With vdW-DF-cx, we obtain for tetragonal Ag2Se4W (#121) a computed smallest direct gap of 1.27 eV.
Calculations on Sr2Bi2O2Te3 (C2/m) with HSE06 hybrid DFT yield a computed smallest direct gap of 1.65 eV.
With HSE06 hybrid DFT, we obtain for orthorhombic Cd3MnTe4 (#25) a computed smallest direct gap of 1.93 eV and a computed energy gap including spin-orbit interaction of 1.72 eV.
Calculations on NaTaN2 (R-3m) with HSE06 hybrid DFT yield a computed smallest direct gap of 2.93 eV.
With HSE06 hybrid DFT, we obtain for tetragonal AgInTe4Zn2 (#121) a computed smallest direct gap of 1.47 eV and a computed energy gap including spin-orbit interaction of 1.19 eV.
With HSEsol, we obtain for kesterite Ag2GeS4Zn a computed smallest direct gap of 2.12 eV, a computed energy gap including spin-orbit interaction of 2.11 eV, a density ρ of 4.78 g/cm³ and a signed distance to the hull of all other phases (positive above) of -21 meV/atom. When Ag2GeS4Zn (phase not stated) is measured, the band gap is 2.5 eV (powder). When Ag2GeS4Zn (tetragonal) is measured, the density is 4.6799 g/cm³ (calculated from X-ray cell). When Ag2GeS4Zn (tetragonal, I-42m) is measured, the band gap is 2.5 eV.
Calculations on O3-type sodium chromium disulfide (#166) with HSE06 hybrid DFT yield a computed smallest direct gap of 2.83 eV.
With HSE06 hybrid DFT, we obtain for monoclinic aluminum niobate (AlNbO4) (#13) a computed smallest direct gap of 4.90 eV and a computed energy gap including spin-orbit interaction of 4.75 eV.